VSSe, 2D sheet, keeping the MoSSe lattice by LDA (remark: doubtful) -> work function Φ 5.91 eV
VFeBr₆, 2D sheet, both in-plane lattice constants changed by -0.8% by PBEsol (remark: not the ground state) -> work function Φ 5.49 eV
Sn₂Si₂S₄TeSe₃, 2D sheet by rSCAN (remark: doubtful) -> work function Φ 5.36 eV
MoSeTe, 2D sheet by PBE -> work function Φ 4.61 eV